Calculated properties

ordered In0.25Ga0.25Al0.5N [I-42m], ε_biax = +1.2% in the (001) plane; DFT (PBEsol); softest optical mode frequency at q = 0 (negative if unstable): 171.5 cm-1
Mg2Zn3Se4Te [Imm2], at 4 GPa; DFT (PBEsol) (remark: without LO-TO splitting); highest phonon wavenumber at q = 0 (without LO–TO splitting): 352 cm-1
RbRhS2 [P-3m1]; vdW-DF-cx; atomic volume: 21.1 Å3/atom
Au3Pt2 [R-3m], ε_biax = -1% in the (0001) plane; EAM (force field); atomic volume: 17.2 Å3/atom